## bare NiAl(110) surface, ordered monolayer of the alcohol C8H18O (R-OH → RO* + ½ H2, R = octyl), packing density 4.33 molecules/nm², 1 per supercell
rev-vdW-DF2 results
remark: this kind of calculation missed its lab check; such tilts were far too large
tilt angle of the tails relative to the surface normal: 41 deg

## bare AlN(10-10) surface, ordered monolayer of the amine C12H27N (R-NH2 → RNH2*, R = dodecyl), packing density 3.24 molecules/nm², 1 per supercell
rev-vdW-DF2 results
remark: this kind of calculation missed its lab check; such tilts were far too large; protons moved, so the layer isn't quite the equation's product
tilt angle of the tails relative to the surface normal: 55 deg

## bare MgO(100) surface, ordered monolayer of the phosphonic acid C8H19O3P (R-PO(OH)2 → RPO3H* + H*, R = octyl, H* on a surface anion), packing density 3.79 molecules/nm², 1 per supercell
rev-vdW-DF2 results
remark: this kind of calculation missed its lab check; such tilts were far too large
tilt angle of the tails relative to the surface normal: 50 deg